Calculated properties

BiSbTe₃ (P2₁/m, No. 11) was studied in r2SCAN+rVV10, where its cell volume per atom equals 34 A^3/atom.
The (0001) surface of LiHfPtAl (P63mc) was studied in DFT (r2SCAN), where its surface energy σ equals 1.2 J/m2.
Within r2SCAN+U+rVV10, Cu₂CoSbO₅ (Cm, No. 8) (remark: the magnetic order is undecided) is found to have a net magnetic moment μ of 0.1 μB per atom.
Within DFT (r2SCAN), Ti4Co2Pd3Sn4 (P42/nmc) is found to have a crystal density of 7.88 g/cm3, an energy above the convex hull of competing phases of 35 meV per atom, an E_coh of 4.64 eV per atom and a total DOS at the Fermi energy of 0.16 per eV per atom.
Ti₅O₈ (P1, No. 1) was studied in r2SCAN+U, where its bulk elastic modulus equals 133 GPa.
Mn4Ni7Zn (P4mm) was studied in DFT (r2SCAN), where its rigidity modulus equals 88 GPa and its elastic modulus equals 224 GPa.
NiCoS4 (P21/c) (double counting: fixed, bands: pbesol, kelvin: 600) was studied in PBEsol+DMFT at 600 K with a fixed double counting, where its relative DMFT spectral weight of the magnetic ions at the poorer gap edge (taken as 0 for no gap or a gap set by a wide band) equals 0.00 %.
Within DFT (r2SCAN), Mg₃NbFeCo (F4̄3m, No. 216) is found to have a computed band-gap energy of 0.0 eV.
Within DFT (r2SCAN), Mn₂IrAl (Pmmn, No. 59) is found to have a crystal density of 9.79 g/cm3, an energy above the convex hull of competing phases of 9 meV per atom, an E_coh of 4.84 eV per atom and a total DOS at the Fermi energy of 0.49 per eV per atom.
Y₂IrGe₂ (C2/m, No. 12) was studied in the RPA on a reaction (on r2SCAN's orbitals), where its RPA energy released on N₂ uptake equals 4.38 eV per molecule.
Within DFT (r2SCAN), ScHfSi (Pmc2₁, No. 26) is found to have a crystal density of 7.10 g/cm3, an energy above the convex hull of competing phases of 150 meV per atom, an E_coh of 5.62 eV per atom and a total DOS at the Fermi energy of 0.77 per eV per atom.
Within G0W0 with spin-orbit coupling, bismuth oxide (Bi₂O₃) (Fdd2, No. 43) is found to have a computed band-gap energy of 3.0 eV. In experiments on Bi2O3 (α, monoclinic, P21/c), the band gap is 2.8 eV.
BeAlAsTe (R3m, No. 160) was studied in r2SCAN+rVV10, where its net magnetic moment μ equals 0.0 μB per atom.
Within PBEsol+DMFT at 600 K, CaFeO2 (P21/m) is found to have a proportion of the DMFT states at the poorer bandgap edge belonging to one kind of magnetic ion of 74 %.
GdCd₄O(BO₃)₃ (Cm, No. 8) was studied in DFT (r2SCAN), where its E(lowest collinear) − E(spin spiral) equals 0.0 meV per magnetic atom, its spin-spiral turn angle between the closest neighbors that turn, measured from collinear alignment equals 0.00 deg and its turn angle per unit length of the magnetic spiral equals 0 ° per nm.
Within DFT (r2SCAN), Li₂Mn₅Al₃ (R3̄m, No. 166) is found to have a crystal density of 4.29 g/cm3, an energy above the convex hull of competing phases of 66 meV per atom, an E_coh of 3.15 eV per atom and a total DOS at the Fermi energy of 0.31 per eV per atom.
Within r2SCAN+rVV10, CaSb2Se3S (Pnma) (no spin) is found to have a cell volume per atom of 28 A^3/atom.
Within HSE06+D3, MgGeO2(OH)2 (Pm) is found to have a cell volume per atom of 8 A^3/atom.
FeSbO4 (Pnc2) was studied in r2SCAN+U, where its cell volume per atom equals 11 A^3/atom.
Y₂CuFeO₅ (Pmn2₁, No. 31) was studied in hybrid DFT (HSE06), where its computed band-gap energy equals 2.2 eV.
Zn₃InSi (Pm, No. 6) was studied in DFT (r2SCAN), where its formation energy per atom equals 0.0 eV per atom.
Within PBEsol+DMFT at 600 K with a fixed double counting, Ti₅Cr₂C₇ (P1̄, No. 2) (double counting: fixed, bands: pbesol, kelvin: 600) is found to have a relative DMFT spectral weight of the magnetic ions at the poorer gap edge (taken as 0 for no gap or a gap set by a wide band) of 0.00 %.
RuSiO₄ (P2₁, No. 4) was studied in DFT (r2SCAN), where its site magnetic moment (max.) equals 0.80 μ_B, its magnetization equals 0.00 T and its Fermi-level spin polarization magnitude equals 0.00 %.
Within hybrid DFT (HSE06), monocalcium aluminate (CaAl₂O₄) (Cmcm, No. 63) is found to have a computed band-gap energy of 6.3 eV.